| compound | system | functional | indium-115 quadrupole coupling constant eQV_zz/h [MHz] | Voronoi spin population of the atom [electrons] |
|---|---|---|---|---|
| bixbyite In2O3 | ruthenium on the indium site, charge +1, spin 1, on the In site with 6 O at a mean 2.18 Å, about Ci symmetry, nucleus: In with 6 O at 2.12 to 2.22 Å, 3.83 Å from the atom with the most spin, mean of 2 alike | DD-PBE0 on HSE06 geometries | -120 | 0.001 |